## Si–N bond cleavage by aqueous NH₂O⁻ in the silicon nitride cluster model Si(NH₂)₂F-NHSiH₃, associative pathway, 3 additional explicit waters, etchant concentration 1 mol/L
ωB97M-V/SMD//B3LYP-D4 results
remark: this method missed its lab check; the vibrations don't confirm a saddle
ΔE_elec of TS5 (Si-N bond rupture) relative to infinitely separated reactants: -47.7 kJ mol⁻¹